Simulation summary

Within DFT-r2SCAN, the titanium vanadium manganese carbide TiVMnC (I4mm, #107) is found to have an energy of formation of -0.52 eV/atom. Within DFT-r2SCAN, BaRh2SiS6 (C2/m, #12) is found to have an energy of formation of -0.95 eV/atom.